Compound & Space group & System & experiment & Theory & Result \\
\hline
CrSbO3 & R3m & - & - & r²SCAN+U & theoretical lowest direct bandgap 2.91 eV \\
Hg2SrBaO4 & No. 164 & - & - & r²SCAN+rVV10 & mass per unit volume 6.65 g/cm³; formation energy with respect to competing phases 13 meV per atom; crystal binding energy relative to isolated atoms 3.95 eV/atom \\
Ga2Mn6ZrGe4 & No. 191 & - & - & r2SCAN & maximum local magnetic moment 2.48 Bohr magnetons; J_s 0.81 T; absolute spin polarisation at the Fermi level 26 %; E(lowest non-FM order) − E(FM) 20.6 meV per magnetic atom \\
HfTl2Se3 & No. 11 & - & - & HSE06 & theoretical VBM–CBM gap 1.03 eV \\
LiCoP2O7 & P21 & - & - & r²SCAN+U & formation energy per atom -2.22 eV/atom \\
Ba2Fe5O8(BO3) & P3 & - & - & r2SCAN & mass per unit volume 4.96 g/cm³; formation energy with respect to competing phases 12 meV per atom; crystal binding energy relative to isolated atoms 5.57 eV/atom \\
Cu2PdI4 & P-1 & no spin & - & HSE06+D3 & theoretical VBM–CBM gap 0.85 eV \\
KMoF4 & Immm & - & - & PBE & crystal binding energy relative to isolated atoms 4.50 eV/atom \\
CeCoGe2 & Cmcm & - & - & r2SCAN & formation energy per atom -0.63 eV/atom \\
Ni4ZnO8 & No. 12 & - & - & r²SCAN+U & formation energy per atom -0.85 eV/atom \\
Cs2NiO2 & Immm & no spin & - & r²SCAN+rVV10 & incompressibility 65 GPa \\
ZnLaSbO & No. 129 & - & - & HSE06 & theoretical lowest direct bandgap 0.61 eV; mass per unit volume 6.61 g/cm³; formation energy with respect to competing phases -87 meV per atom \\
Na4Zn2SnGe & Pmmn & - & - & r²SCAN+rVV10 & formation energy per atom -0.19 eV/atom \\
Ga2O3 & Pnma & no spin & Ga2O3 (C2/m): cohesive energy = 4.94 eV per atom (heats of formation); Ga2O3 (alpha, R-3c): density = 6.44 g/cm³ & PBE & mass per unit volume 6.12 g/cm³; crystal binding energy relative to isolated atoms 4.41 eV/atom \\
ZrSe3 & P21/m & - & optical gap = 1.25 eV (ZrSe3 type) & r²SCAN+rVV10 & theoretical VBM–CBM gap 0.61 eV \\
ZnBe2N2 & P-3m1 & - & - & HSE06 & volume per atom 7.6 Å^3/atom \\
pentlandite FeCo8S8 & - & double counting: fixed, kelvin: 600 & - & PBEsol+DMFT at 600 K with a fixed double counting, paramagnetic & DMFT bandgap E_g in the PM phase 0.0 eV; m*/m_band (DMFT) 1.5; linear specific-heat coefficient γ (DMFT, per f.u.) 27.4 mJ/(mol K²); largest dynamically screened local magnetic moment along a single axis in the paramagnetic phase (DMFT) 0.2 Bohr magnetons; largest DMFT instantaneous local moment m_inst along the spin quantisation axis 1.64 Bohr magnetons \\
NpCs2F6 & No. 164 & - & - & r2SCAN & net magnetization 0.00 μ_B/atom \\
BiLiRb2F6 & No. 225 & - & - & r2SCAN & net magnetization 0.00 μ_B/atom \\
FeCsSiO4 & No. 173 & - & - & r²SCAN+U & formation energy per atom -2.44 eV/atom \\
Gd3Na3Se2S4 & No. 164 & - & - & PBE & volume per atom 24.5 Å^3/atom \\
silicon (Si) & No. 122 & - & Si (Fd-3m): cohesive energy = 4.63 eV per atom (0 K); Si (amorphous): density = 2.3 g/cm³ (298 K) & r2SCAN & mass per unit volume 2.60 g/cm³; formation energy with respect to competing phases 255 meV per atom; crystal binding energy relative to isolated atoms 4.41 eV/atom \\
AcPrN2 & No. 33 & temperature: 1200 & - & PET-OMat corrected by r²SCAN, by classical dynamics at 300 K & linear thermal expansion coefficient at room temperature from molecular dynamics with a DFT-corrected potential 3.3 ×10⁻⁶ K⁻¹ \\
lithium tetrahydroberyllate (Li2BeH4) & No. 148 & - & - & r2SCAN & theoretical VBM–CBM gap 5.19 eV \\
FeNa2IO6 & No. 14 & - & - & r²SCAN+U & volume per atom 10.9 Å^3/atom \\
SnAg2RaTe4 & No. 40 & - & - & HSE06 & theoretical lowest direct bandgap 1.55 eV \\
V2KO4 & No. 11 & - & - & PBE & net magnetization 0.43 μ_B/atom \\
TaPO2N2 & No. 109 & compare: mixture & - & LDA & V_0 (LDA) 9.96 Å^3/atom; E_f (LDA) -1.907 eV/atom \\
CdBaH4 & No. 121 & - & - & r2SCAN & volume per atom 17.6 Å^3/atom \\
scheelite-type rubidium pertechnetate & - & - & - & r2SCAN & net magnetization 0.00 μ_B/atom \\
Al4Pt15Mn & No. 65 & - & - & r2SCAN & volume per atom 15.3 Å^3/atom \\
BeMnSiO4 & Pc & - & - & r²SCAN+U & formation energy with respect to competing phases 12 meV per atom \\